Simulation summary

crystal	space group	case	theory	remark	result
Cu2PbSTeSe	P21	-	r2SCAN	-	density of states within about 0.4 eV of the Fermi energy 0.673 states/eV per atom
Pt2GeSi	Pmn21	-	LDA	-	density of states within about 0.4 eV of the Fermi energy 0.266 states/eV per atom
Sr8RuIr3	Pm-3m	+2% uniaxial strain along [111], other dimensions held	LDA	doubtful: the average over energy may be far from the value at the Fermi level itself, and can even change the other way	density of states within about 0.4 eV of the Fermi energy 0.688 states/eV per atom
Ir6Cu3MgZn2	Cmm2	-	r²SCAN+rVV10+SOC	-	density of states within about 0.4 eV of the Fermi energy 0.662 states/eV per atom
TaTiN2	P321	on the lattice of TaMoN2	HSE06	-	density of states within about 0.4 eV of the Fermi energy 0.264 states/eV per atom
zeta′-Au5Sn	-	-	r²SCAN-L	-	density of states within about 0.4 eV of the Fermi energy 0.293 states/eV per atom
Ag4SnSb	P4mm	-	HISS	-	density of states within about 0.4 eV of the Fermi energy 0.263 states/eV per atom
Hf6MoWCo4	I4/mmm	on the lattice of Al6MoWCo4	PBEsol	-	density of states within about 0.4 eV of the Fermi energy 0.839 states/eV per atom
BaMn2P2O	P4/mmm	-	PBEsol	-	density of states within about 0.4 eV of the Fermi energy 0.675 states/eV per atom; modulus of rigidity (Hill average) 48.08 GPa; Hill Young's modulus EH 117.8 GPa; maximum zone-centre vibrational frequency of the computational cell 410.7 cm-1; largest local magnetic moment (spin contribution) 2.527 Bohr magnetons; Voigt-Reuss-Hill Poisson ratio ν_VRH 0.226
SrAgF4	I4/mcm	-	PBEsol	-	density of states within about 0.4 eV of the Fermi energy 0.448 states/eV per atom
PtAuAl4	P4/mmm	-	optB88-vdW	doubtful	density of states within about 0.4 eV of the Fermi energy 0.398 states/eV per atom
NbCuNi6	Cmmm	-	MS0	-	density of states within about 0.4 eV of the Fermi energy 1.174 states/eV per atom; ΔH_mix relative to NbNi3 (I4/mmm) and CuNi3 (I4/mmm) 89.09 meV per atom
Y3AgAuIn	I4/mmm	-	LAK	-	density of states within about 0.4 eV of the Fermi energy 0.620 states/eV per atom
ZrSc2Fe3Pt6	C2/m	-	PBEsol+SOC	-	density of states within about 0.4 eV of the Fermi energy 0.742 states/eV per atom; largest local magnetic moment (spin contribution) 2.547 Bohr magnetons; maximum absolute m_orb over all atomic sites 0.075 Bohr magnetons
Y6Ge3Se2S	C2/m	+0.75% biaxial strain in the (001) plane	HSE06	-	density of states within about 0.4 eV of the Fermi energy 0.152 states/eV per atom; strain energy 1.121 meV per atom; mean in-plane stress σ∥ (positive = tensile) 1.009 GPa
PdC2	Pa-3	-	r2SCAN	-	density of states within about 0.4 eV of the Fermi energy 0.314 states/eV per atom